DFT results

We ran MACE-MPA-0 (machine-learned potential) on Sr2HfPbO6 (space group Pmm2) and found that its formation energy from the elements is -2.64 eV atom⁻¹.

When TaNb3S7Te (space group Cm) is calculated with PBE+D3(BJ), the formation energy from the elements is -1.07 eV atom⁻¹.

We ran LDA on TiGeSe4 (space group P2/m) (remark: doubtful: it includes the strain energy of another functional's geometry) and found that its formation energy from the elements is -0.57 eV atom⁻¹.

When DyCoHg3 (space group Pm-3m) is calculated with PBE, the formation energy from the elements is -0.08 eV atom⁻¹.

When ZrSn2PtSe8 (space group C2/m) is calculated with WC (remark: doubtful: it includes the strain energy of another functional's geometry), the formation energy from the elements is -0.55 eV atom⁻¹.

We ran r2SCAN on InGaTe2 (space group P-6m2) (remark: doubtful: it includes the strain energy of another functional's geometry) and found that its formation energy from the elements is -0.44 eV atom⁻¹.

When GaInN2 (space group R-3m) is calculated with LDA (remark: doubtful: it includes the strain energy of another functional's geometry), the formation energy from the elements is -0.11 eV atom⁻¹.

When CuSnO2 (space group Pm) is calculated with LDA (remark: doubtful: it includes the strain energy of another functional's geometry), the formation energy from the elements is -0.99 eV atom⁻¹.

We ran r²SCAN+rVV10 on Ta3WC4 (space group C2/m) (C2/m order with 46% unlike pairs) (remark: doubtful: it includes the strain energy of another functional's geometry) and found that its formation energy from the elements is -0.50 eV atom⁻¹.

We ran PBE+U on Gd3OSF5 (space group Pm) and found that its formation energy from the elements is -4.01 eV atom⁻¹.

We ran MACE-MPA-0 (machine-learned potential) on AlB3N4 (space group Pmm2) (remark: doubtful: it includes the strain energy of another functional's geometry) and found that its formation energy from the elements is -0.88 eV atom⁻¹.

We ran PBEsol on MnFe3 (space group P4/mmm) and found that its formation energy from the elements is 0.04 eV atom⁻¹.